With ωB97M-V without VV10//ωB97X-D3(BJ), we obtain for gaseous GaCl2(dmae) (name: dichloro(2-dimethylaminoethoxo)gallium) a permanent electric dipole moment of 6.84 D.

With r2SCAN, we obtain for delta′-Al3Li (cell and coordinates from the r²SCAN meta-GGA) an areal ballistic conductance for transport normal to the (001) plane of 0.916 ×10¹⁵ S/m², an areal ballistic conductance for transport normal to the (110) plane of 0.923 ×10¹⁵ S/m² and an areal ballistic conductance for transport normal to the (111) plane of 0.900 ×10¹⁵ S/m².

Calculations on the reaction [C4H10O3P]H* + Hf(NEtMe)4 → [C4H10O3P]Hf(NEtMe)3* + HNEtMe (Hf(NEtMe)4 = tetrakis(ethylmethylamido)hafnium) at a full inhibitor layer of butylphosphonic acid (bound by BuPO3H2 → PC4H10O3* + ½ H2; 5.7 per nm²) on clean Ru(0001) (A = 1.57 nm², P = 10 Pa) with transition-state theory on optB88-vdW//r²SCAN+rVV10 (remark: not checked against measurements; a lower path may exist; from a constrained structure, not a true saddle; the final products' energy is unknown; the reference layer relaxed to a lower form; with estimated vibrations) yield a log10 of net reaction events per site per second at 150 °C, disregarding competing reactions of -80.2, a log10 of net reaction events per site per second at 250 °C, disregarding competing reactions of -66.2 and a log10 of net reaction events per site per second at 350 °C, disregarding competing reactions of -56.7.

Calculations on the step edge parallel to [-111] between (211) terraces of Mo (No. 229) (vicinal (523), 11.1 Å terraces, step height 1 ML, no reconstruction, Mo site with CN = 10 for r_cut = 3.25 Å) with PBEsol yield an outward displacement from the bulk position normal to the vicinal surface of -0.09 Å, a mean signed deviation of bond lengths from their bulk values of -1.7 % and an occupied d-band center relative to the Fermi level of -2.40 eV.